DFT results

PBEsol on HSE06 geometries predicts that Ta on Hf's site next to Y on Hf's site in HfO2 (Pca21) (charge +1, spin 1/2, about C1 symmetry, nucleus: O with 2 Hf at 2.11 to 2.15 Å, 1 Y at 2.37 Å and 1 O at 2.38 Å, with the most spin) (remark: the electron may be partly the host's own) has an isotropic part of the ¹⁷O hyperfine tensor of -24.2 MHz, an anisotropic part b of the ¹⁷O hyperfine interaction (A∥ = a_iso + 2b) of -70.0 MHz, a ¹⁷O nuclear quadrupole coupling e²Qq/h of -6.98 MHz and a spin-up minus spin-down electron count in the atom's Voronoi cell of 0.462 electrons.